{"compound": "tin monoxide (SnO)", "space_group": "F-43m", "method": "MACE-MPA-0 (machine-learned potential)", "remark": "doubtful: it includes the strain energy of another functional's geometry", "energy relative to the Cmc21 phase [meV atom⁻¹]": 378.8}
{"compound": "BiPd", "space_group": "R-3m", "method": "PW91", "remark": "doubtful: it includes the strain energy of another functional's geometry", "energy relative to the Cmc21 phase [meV atom⁻¹]": 142.0}